First-principles data

With dielectric-dependent r2SCAN hybrid on r2SCAN geometries, we obtain for interstitial B at the C core of the basal 30° Shockley partial in SiC in P63mc (4H polytype, Burgers vector 1/3⟨1-100⟩, line along ⟨11-20⟩, glide plane (0001), core structure: glide set, with its core atoms paired along the line, one defect per 12.3 Å of line) (remark: the same calculation in r2SCAN missed its lab check in Si) a binding energy to the dislocation in charge state +1 (positive = attractive) of 5.40 eV.

With r2SCAN, we obtain for Mg_In at the In core of the 30° Shockley partial dislocation in InP (indium phosphide) in F-43m (Burgers vector 1/6⟨112⟩, line along ⟨110⟩, glide plane (111), core structure: glide set, with its core atoms paired along the line, one defect per 16.7 Å of line) (remark: this method missed its lab check in Si; includes the potential of a charged line, which depends on the cell) a dislocation binding energy (positive = attractive), E_F at 65% of the gap above the VBM, charge +1 at the core and -1 in the bulk of 0.44 eV and a binding energy to the dislocation in charge state -1 (positive = attractive) of 0.03 eV.